Cd2AsCl in P3m1; PBEsol0; computed bandgap 0.61 eV
cubic disodium molybdate, -1% (001) biaxial strain; BLYP; computed bandgap 4.02 eV [expt.: unstrained Na2MoO4 (Fd-3m): optical gap 4.57 eV (absorption edge from [F(R)hv]^2 plot, UV-Vis diffuse reflectance)]
RbLiTa2O6 in Pmm2, ε_[100] = +1%, uniaxial; SCAN; computed bandgap 2.55 eV
TaWO5 in Amm2; vdW-DF; computed bandgap 0.00 eV
elpasolite Cs2NaYBr6 in Fm-3m; HSE03; computed bandgap 5.25 eV
InGaAl2Sb4 in P-4m2, ε_[110] = +2%, uniaxial; HSE06@PBE; computed bandgap 0.81 eV
D019 Ti3Ga in P63/mmc; HSEsol; computed bandgap 0.00 eV
ordered Cd0.5Hg0.5S in R3m; PBE (remark: doubtful: the gap is so narrow that the bands may be crossed or inverted); computed bandgap 0.13 eV
zirconium disulphide (ZrS2) in Pca2_1; HSE06@PBE; computed bandgap 1.89 eV [expt.: ZrS2 (1T, P-3m1): band gap 1.68 eV]
ordered Hg0.5Zn0.5Se in P3m1, under 4.5 GPa; HSE06; computed bandgap 0.72 eV
Mo3WS8 in Imm2, +0.75% uniaxial strain along [001]; PBE; computed bandgap 0.81 eV
InGaAlN3 in Cm; mBJ; computed bandgap 2.25 eV